Simulation summary

Q: What does PBE0-D3(BJ)/SMD//B3LYP-D4 give for Si–O bond cleavage by HF in the low-k organosilicate cluster model Si(CH3)(OH)2-OH in aqueous solution (3 further explicit waters, etchant at 1 mol/L, associative path) (remark: this method missed its lab check)?
A: The activation free energy at 25 °C (largest rise from the reactants or any earlier minimum) is 74.7 kJ/mol and the log10 of the Eyring rate constant per bond (s⁻¹) at 25 °C and 1 M etchant is -0.3.

Task: estimate the LC-ωPBE-D3(BJ)/SMD//B3LYP-D4 result for the aqueous cleavage of the Ga-Sb bond of GaCl2(H2O)-SbH2 (a cluster model of GaSb) by OH⁻ (3 further explicit waters, etchant at 1 mol/L, hydrolysis) (remark: this method missed its lab check; the metal has fewer neighbors than in many solids, so may react far more easily than its film; the metal may hold too few waters; ωB97M-V's barriers on metals are below measured ones).
Answer: activation free energy at 25 °C (largest rise from the reactants or any earlier minimum) 165.2 kJ/mol and log10 of the Eyring rate constant per bond (s⁻¹) at 25 °C and 1 M etchant -16.2

Task: estimate the LC-ωPBE-D3(BJ)/SMD//B3LYP-D4 result for the aqueous cleavage of the Si-N bond of Si(OH)2-NH in the ring Si(OH)2NH(SiH2NH)3 (a cluster model of silicon nitride) by F⁻ (3 further explicit waters, etchant at 1 mol/L, associative path) (remark: this method missed its lab check; ωB97M-V's Si-N barriers are far below those from measured etch rates).
Answer: activation free energy at 25 °C (largest rise from the reactants or any earlier minimum) 82.6 kJ/mol and log10 of the Eyring rate constant per bond (s⁻¹) at 25 °C and 1 M etchant -1.7

Task: estimate the PBE0-D3(BJ)/SMD//B3LYP-D4 result for aqueous-phase scission of the germanium–tin bond in GeH2(OH)-SnH3 (a molecular model for GeSn) by the OH⁻ ion (3 further explicit waters, etchant at 1 mol/L, direct path with no adduct) (remark: this method missed its lab check).
Answer: activation free energy at 25 °C (largest rise from the reactants or any earlier minimum) 76.8 kJ/mol and log10 of the Eyring rate constant per bond (s⁻¹) at 25 °C and 1 M etchant -0.7

Task: estimate the LC-ωPBE-D3(BJ)/SMD//B3LYP-D4 result for the aqueous cleavage of the Ga-N bond of Ga(OH)2(H2O)-NHGa(OH)2(H2O) (a cluster model of GaN) by oxalic acid (3 further explicit waters, etchant at 1 mol/L, a path on which the metal first binds the new group) (remark: this method missed its lab check; rough, as its top isn't a saddle; the metal has fewer neighbors than in many solids, so may react far more easily than its film; the metal may hold too few waters; ωB97M-V's barriers on metals are below measured ones; forms with a further bridge, which can be much lower, were left out).
Answer: activation free energy at 25 °C (largest rise from the reactants or any earlier minimum) 67.3 kJ/mol and log10 of the Eyring rate constant per bond (s⁻¹) at 25 °C and 1 M etchant 1.0

Task: estimate the ωB97M-V/SMD//B3LYP-D4 result for the aqueous cleavage of the Si-N bond of Si(NHSiH3)2(OH)-NHSiH3 (a cluster model of silicon nitride) by water (helped by NH3) (3 further explicit waters, etchant at 1 mol/L, an alternative to the lowest path found, associative path) (remark: this method missed its lab check; ωB97M-V's Si-N barriers are far below those from measured etch rates).
Answer: activation free energy at 25 °C (largest rise from the reactants or any earlier minimum) 71.1 kJ/mol

Q: What does ωB97M-V/C-PCM//B3LYP-D4 give for Si(OSiH3)3-Cl + HF2⁻ (aqueous Si–Cl cleavage, cluster model of residual Cl in SiO2) (3 further explicit waters, etchant at 1 mol/L, associative path) (remark: this method missed its lab check)?
A: The activation free energy at 25 °C (largest rise from the reactants or any earlier minimum) is 43.3 kJ/mol and the log10 of the Eyring rate constant per bond (s⁻¹) at 25 °C and 1 M etchant is 5.2.

Q: What does ωB97M-V/C-PCM//B3LYP-D4 give for the GeH2(OH)-SGeH3 + Br2 reaction in water (Ge–S bond oxidation, cluster model of GeS2) (3 further explicit waters, etchant at 1 mol/L, multistep oxidation) (remark: this method missed its lab check; the vibrations don't confirm a saddle; B3LYP-D4 and ωB97M-V disagree, so the saddle may be misplaced)?
A: The activation free energy at 25 °C (largest rise from the reactants or any earlier minimum) is 41.1 kJ/mol and the log10 of the Eyring rate constant per bond (s⁻¹) at 25 °C and 1 M etchant is 5.6.

Q: What does LC-ωPBE-D3(BJ)/SMD//B3LYP-D4 give for Si-O bond breaking by H2SO4(aq) in SiO2 modeled as a Si(OH)3-OSi(OH)3 cluster (3 further explicit waters, etchant at 1 mol/L, its parts already together, associative path) (remark: this method missed its lab check)?
A: The activation free energy at 25 °C (largest rise from the reactants or any earlier minimum) is 62.5 kJ/mol and the log10 k (Eyring, per bond, k in s⁻¹, 25 °C, 1 M preassociated etchant) is 1.8.

Q: What does LC-ωPBE-D3(BJ)/SMD//B3LYP-D4 give for the wet-etch step in which HF in water breaks the Si-C bond of the SiC or SiCO model cluster Si(OH)3-CH2SiH3 (4 further explicit waters, etchant at 1 mol/L, dissociative path) (remark: this method missed its lab check)?
A: The activation free energy at 25 °C (largest rise from the reactants or any earlier minimum) is 160.2 kJ/mol and the log10 of the Eyring rate constant per bond (s⁻¹) at 25 °C and 1 M etchant is -15.3.

Q: What does ωB97M-V/C-PCM//B3LYP-D4 give for Si-Ge bond breaking by HF(aq) in SiGe modeled as a SiH(GeH3)(SiH3)-GeH3 cluster (3 further explicit waters, etchant at 1 mol/L, associative path) (remark: this method missed its lab check; ωB97M-V's barriers for Ge and SiGe are far above those from measured etch rates)?
A: The activation free energy at 25 °C (largest rise from the reactants or any earlier minimum) is 119.5 kJ/mol and the log10 of the Eyring rate constant per bond (s⁻¹) at 25 °C and 1 M etchant is -8.1.

Q: What does ωB97M-V/SMD//B3LYP-D4 give for the aqueous oxidation of the Si-Si bond of SiH2(OH)-Si(GeH3)3 (a cluster model of SiGe) by peracetic acid (3 further explicit waters, etchant at 1 mol/L, an alternative to the lowest path found, multistep oxidation) (remark: this method missed its lab check)?
A: The activation free energy at 25 °C (largest rise from the reactants or any earlier minimum) is 84.3 kJ/mol.

Q: What does r2SCAN-D4/SMD//B3LYP-D4 give for the aqueous reaction in which the HO2⁻ anion oxidizes the germanium–silicon bond of the SiGe model cluster GeH(OH)2-SiH3 (3 further explicit waters, etchant at 1 mol/L, multistep oxidation) (remark: this method missed its lab check; ωB97M-V's barriers for Ge and SiGe are far above those from measured etch rates)?
A: The activation free energy at 25 °C (largest rise from the reactants or any earlier minimum) is 15.2 kJ/mol and the log10 of the Eyring rate constant per bond (s⁻¹) at 25 °C and 1 M etchant is 10.1.

Q: What does LC-ωPBE-D3(BJ)/SMD//B3LYP-D4 give for the aqueous cleavage of the Hf-O bond of Hf(OH)3-OZr(OH)3 (a cluster model of doped or mixed HfO2) by H2O2 (keeping its O-O bond) (3 further explicit waters, etchant at 1 mol/L, an alternative to the lowest path found, a path on which the metal first binds the new group) (remark: this method missed its lab check; the metal has fewer neighbors than in many solids, so may react far more easily than its film; the metal may hold too few waters; ωB97M-V's barriers on metals are below measured ones; forms with a further bridge, which can be much lower, were left out)?
A: The activation free energy at 25 °C (largest rise from the reactants or any earlier minimum) is 71.4 kJ/mol.

Task: estimate the ωB97M-V/SMD//B3LYP-D4 result for the aqueous cleavage of the Si-C bond of Si(OH)3-C≡CH (a cluster model of a low-k film, as made or after a plasma) by HF (3 further explicit waters, etchant at 1 mol/L, associative path) (remark: this method missed its lab check).
Answer: activation free energy at 25 °C (largest rise from the reactants or any earlier minimum) 80.7 kJ/mol, log10 of the Eyring rate constant per bond (s⁻¹) at 25 °C and 1 M etchant -1.3 and base-10 logarithm of the second-order rate constant per bond in L/(mol·s) from the Eyring equation at 25 °C and infinite dilution -1.3

Q: What does LC-ωPBE-D3(BJ)/SMD//B3LYP-D4 give for the aqueous cleavage of the Ge-Si bond of Ge(SiH3)(OH)2-SiH3 (a cluster model of SiGe) by HF (3 further explicit waters, etchant at 1 mol/L, an alternative to the lowest path found, direct path with no adduct) (remark: this method missed its lab check; ωB97M-V's barriers for Ge and SiGe are far above those from measured etch rates)?
A: The activation free energy at 25 °C (largest rise from the reactants or any earlier minimum) is 165.1 kJ/mol.

Q: What does LC-ωPBE-D3(BJ)/SMD//B3LYP-D4 give for the Si-N hydrolysis reaction, assisted by H2PO4⁻, in aqueous etching of silicon nitride (modeled as a Si(NHSiH3)2(OH)-NHSiH3 cluster) (3 further explicit waters, etchant at 1 mol/L, associative path) (remark: this method missed its lab check; ωB97M-V's Si-N barriers are far below those from measured etch rates)?
A: The activation free energy at 25 °C (largest rise from the reactants or any earlier minimum) is 74.9 kJ/mol and the log10 of the Eyring rate constant per bond (s⁻¹) at 25 °C and 1 M etchant is -0.3.

Q: What does DLPNO-CCSD(T)/CBS//B3LYP-D4 plus ωB97M-V/SMD solvation give for the aqueous cleavage of the Si-Si bond of SiH2(OH)-SiH2CH3 (a cluster model of carbon-doped silicon) by F⁻ (3 further explicit waters, etchant at 1 mol/L, an alternative to the lowest path found, associative path) (remark: this method missed its lab check; rough, as a constrained structure stands in for a saddle)?
A: The activation free energy at 25 °C (largest rise from the reactants or any earlier minimum) is 92.1 kJ/mol.

Q: What does r2SCAN-D4/SMD//B3LYP-D4 give for the GeH2(GeH3)–OH + H3PO4 reaction in water (Ge–O cleavage, cluster model of Ge) (3 further explicit waters, etchant at 1 mol/L, associative path) (remark: this method missed its lab check)?
A: The activation free energy at 25 °C (largest rise from the reactants or any earlier minimum) is 43.9 kJ/mol and the log10 of the Eyring rate constant per bond (s⁻¹) at 25 °C and 1 M etchant is 5.1.

Task: estimate the ωB97M-V/SMD//B3LYP-D4 result for the F⁻-induced scission of the Y–O bond of Y(OH)2(H2O)-OSi(OH)3 (a model cluster for Y silicate) in water (3 further explicit waters, etchant at 1 mol/L, a path on which the metal first binds the new group) (remark: this method missed its lab check; rough, as its top isn't a saddle; the metal has fewer neighbors than in many solids, so may react far more easily than its film; the metal may hold too few waters; ωB97M-V's barriers on metals are below measured ones; forms with a further bridge, which can be much lower, were left out).
Answer: activation free energy at 25 °C (largest rise from the reactants or any earlier minimum) 41.4 kJ/mol and log10 of the Eyring rate constant per bond (s⁻¹) at 25 °C and 1 M etchant 5.5

Q: What does ωB97M-V/SMD//B3LYP-D4 give for the aqueous cleavage of the Ge-Si bond of Ge(SiH3)2F-SiH3 (a cluster model of SiGe) by OH⁻ (3 further explicit waters, etchant at 1 mol/L, associative path) (remark: this method missed its lab check; ωB97M-V's barriers for Ge and SiGe are far above those from measured etch rates)?
A: The activation free energy at 25 °C (largest rise from the reactants or any earlier minimum) is 125.7 kJ/mol, the log10 of the Eyring rate constant per bond (s⁻¹) at 25 °C and 1 M etchant is -9.2 and the base-10 logarithm of the second-order rate constant per bond in L/(mol·s) from the Eyring equation at 25 °C and infinite dilution is -6.1.

Q: What does PBE0-D3(BJ)/SMD//B3LYP-D4 give for the aqueous cleavage of the Si-Si bond of Si(AsH2)(SiH3)(OH)-SiH3 (a cluster model of silicon with arsenic) by water (3 further explicit waters, in pure water, an alternative to the lowest path found, associative path) (remark: this method missed its lab check)?
A: The activation free energy at 25 °C (largest rise from the reactants or any earlier minimum) is 106.1 kJ/mol.

Task: estimate the DLPNO-CCSD(T)/CBS//B3LYP-D4 plus ωB97M-V/SMD solvation result for the aqueous cleavage of the Si-N bond of SiF3-N(SiH3)2 (a cluster model of silicon nitride) by OH⁻ (3 further explicit waters, etchant at 1 mol/L, an alternative to the lowest path found, associative path) (remark: this method missed its lab check; rough, as a constrained structure stands in for a saddle; ωB97M-V's Si-N barriers are far below those from measured etch rates).
Answer: activation free energy at 25 °C (largest rise from the reactants or any earlier minimum) 87.5 kJ/mol

Task: estimate the DLPNO-CCSD(T)/CBS//B3LYP-D4 plus ωB97M-V/SMD solvation result for the aqueous oxidation of the Si-Si bond of Si(OH)F2-SiH3 (a cluster model of silicon) by HO2⁻ (3 further explicit waters, etchant at 1 mol/L, multistep oxidation) (remark: this method missed its lab check).
Answer: activation free energy at 25 °C (largest rise from the reactants or any earlier minimum) 41.8 kJ/mol and log10 of the Eyring rate constant per bond (s⁻¹) at 25 °C and 1 M etchant 5.5

Q: What does LC-ωPBE-D3(BJ)/SMD//B3LYP-D4 give for the aqueous cleavage of the Si-O bond of Si(CH3)-O at a corner of the cage Si4O6, whose other corners bear H (a cluster model of a low-k organosilicate) by HF (3 further explicit waters, etchant at 1 mol/L, associative path) (remark: this method missed its lab check)?
A: The activation free energy at 25 °C (largest rise from the reactants or any earlier minimum) is 61.0 kJ/mol and the log10 of the Eyring rate constant per bond (s⁻¹) at 25 °C and 1 M etchant is 2.1.

Q: What does DLPNO-CCSD(T)/CBS//B3LYP-D4 plus ωB97M-V/SMD solvation give for the aqueous cleavage of the Si-Si bond of Si(BH3⁻)(SiH3)(OH)-SiH3 (a cluster model of silicon with boron) by OH⁻ (3 further explicit waters, etchant at 1 mol/L, an alternative to the lowest path found, direct path with no adduct) (remark: this method missed its lab check; continuum solvation is poor at so high a charge)?
A: The activation free energy at 25 °C (largest rise from the reactants or any earlier minimum) is 84.2 kJ/mol.

Task: estimate the r2SCAN-D4/SMD//B3LYP-D4 result for the aqueous cleavage of the Si-Ge bond of SiH(GeH3)F-GeH3 (a cluster model of SiGe) by OH⁻ (3 further explicit waters, etchant at 1 mol/L, an alternative to the lowest path found, associative path) (remark: this method missed its lab check; rough, as a constrained structure stands in for a saddle; ωB97M-V's barriers for Ge and SiGe are far above those from measured etch rates).
Answer: activation free energy at 25 °C (largest rise from the reactants or any earlier minimum) 40.7 kJ/mol

Q: What does PBE0-D3(BJ)/SMD//B3LYP-D4 give for the aqueous reaction in which the HO2⁻ anion oxidizes the silicon–tin bond of the SiGeSn model cluster SiF3-SnH3 (3 further explicit waters, etchant at 1 mol/L, a second alternative to the lowest path found, multistep oxidation) (remark: this method missed its lab check; rough, as a constrained structure stands in for a saddle)?
A: The activation free energy at 25 °C (largest rise from the reactants or any earlier minimum) is 34.3 kJ/mol.

Q: What does PBE0-D3(BJ)/SMD//B3LYP-D4 give for Ga-O bond breaking by HCl(aq) in Ga2O3 modeled as a GaF2(H2O)-OGa(OH)2(H2O) cluster (3 further explicit waters, etchant at 1 mol/L, its parts already together, a path on which the metal first binds the new group) (remark: this method missed its lab check; the metal has fewer neighbors than in many solids, so may react far more easily than its film; the metal may hold too few waters; ωB97M-V's barriers on metals are below measured ones; forms with a further bridge, which can be much lower, were left out)?
A: The activation free energy at 25 °C (largest rise from the reactants or any earlier minimum) is 40.9 kJ/mol and the log10 k (Eyring, per bond, k in s⁻¹, 25 °C, 1 M preassociated etchant) is 5.6.

Task: estimate the LC-ωPBE-D3(BJ)/SMD//B3LYP-D4 result for aqueous-phase scission of the indium–nitrogen bond in In(OH)2(H2O)-NH2 (a molecular model for InN) by the OH⁻ ion (3 further explicit waters, etchant at 1 mol/L, hydrolysis) (remark: this method missed its lab check; the metal has fewer neighbors than in many solids, so may react far more easily than its film; the metal may hold too few waters; ωB97M-V's barriers on metals are below measured ones).
Answer: activation free energy at 25 °C (largest rise from the reactants or any earlier minimum) 27.7 kJ/mol and log10 of the Eyring rate constant per bond (s⁻¹) at 25 °C and 1 M etchant 7.9

Task: estimate the LC-ωPBE-D3(BJ)/SMD//B3LYP-D4 result for the Si-O bond-breaking step in the wet etch of Si(OSiH3)2(CH3)-OSiH3 (low-k organosilicate glass cluster model) by aqueous HF with HCl (3 further explicit waters, etchant at 1 mol/L, its parts already together, associative path) (remark: this method missed its lab check).
Answer: activation free energy at 25 °C (largest rise from the reactants or any earlier minimum) 81.5 kJ/mol and log10 k (Eyring, per bond, k in s⁻¹, 25 °C, 1 M preassociated etchant) -1.5

Task: estimate the LC-ωPBE-D3(BJ)/SMD//B3LYP-D4 result for the rupture of the Ge–H bond in GeF3-H on reaction with F⁻ in aqueous medium (3 further explicit waters, etchant at 1 mol/L, associative path) (remark: this method missed its lab check; ωB97M-V's barriers for Ge and SiGe are far above those from measured etch rates).
Answer: Gibbs free energy of activation ΔG‡ at 25 °C for the greatest climb from the reactants or any previously reached minimum (whether or not on the path) 93.4 kJ/mol and log10 of the Eyring rate constant per bond (s⁻¹) at 25 °C and 1 M etchant -3.6